Computed values

r²SCAN run on HfN (P63/mmc) finished: density of states within about 0.2 eV of the Fermi level = 0.252 states/eV per atom
r²SCAN run on CsI, slab model of the (001) surface, about 12 Å thick, with Ag for the outermost Cs finished: mean distance to the nearest neighbour = 3.206 Å, height between the outermost atoms = 7.124 Å, distance from a replaced site to the nearest atom of the rest of the film = 2.849 Å
PBEsol run on tetragonal SiS2 (I-42d), (110) surface, 7.8 Å film finished: mean distance to the nearest neighbour = 2.070 Å, distance between the film's outermost nuclei = 7.365 Å, shortest distance between two atoms = 1.947 Å
PBE run on tetragonal CoCu2Ti (P4mm, no. 99), (1 1 0) slab, 4.3 Å film (remark: doubtful: it includes the strain energy of another functional's geometry) finished: surface energy = 1.80 J/m2